DFT results

| compound | case | method | remark | result |
|---|---|---|---|---|
| S on Se's site in free-standing monolayer PdSe2 (pentagonal) | - | DFT-HSE06 | a hybrid suits the metal reservoir poorly; not checked against measurements | formation energy when neutral (from α-S and solid Se) 0.07 eV |
| SiN:H (Si-rich, amorphous, H content 13 at.%, model Si52N56H16) | reaction Si-Si + HF → Si-F + H-Si of one molecule with one Si-Si bond, for the bond with the lowest-energy transition state found | r²SCAN on r²SCAN+rVV10 geometries | barely checked against measurements; the glass is a bond-switching model; probably about 0.2 eV too low, to judge by coupled cluster on molecules | activation barrier (from the molecule's lowest state beside the bond) 0.94 eV |
| gas-phase reaction MoCl6 + NH3 → MoCl5(NH2) + HCl | - | r²SCAN-D4//PBE0-D3(BJ) | not checked against measurements | reaction enthalpy at 298 K 9.9 kJ/mol |
| the third intermediate in the aqueous cleavage of the B-N bond of B(OH)2-NHSiH3 (a cluster model of SiBN) by F⁻ | 3 further explicit waters, etchant at 1 mol/L, associative path; at this point: adduct | B3LYP-D4/C-PCM | - | B-N distance (bond to the leaving group) 1.703 Å; B-F distance (new bond) 1.455 Å; angle between the new bond and the bond to the leaving group 101 degrees |